Calculated properties

At the RPBE on rescaled r²SCAN geometries level, the Ni-O pair (Ni on Ru's site and interstitial O) in Ru in P63/mmc (96-site supercell) (remark: not checked against measurements) shows a binding energy (of the most stable configuration found, positive if they attract) of 0.620 eV.
At the r²SCAN level, the Mg-P complex formed by replacing two Cu atoms with one Mg and one P in Cu in No. 225 (supercell of 108 sites, pair distance 3.58 Å, ideal sites 3.57 Å apart, 4 shared host neighbours) (remark: this method missed its lab check on indium's pairs in Cu and Ag; may not be converged with the k-mesh) shows a binding energy (positive if they attract) of -0.009 eV.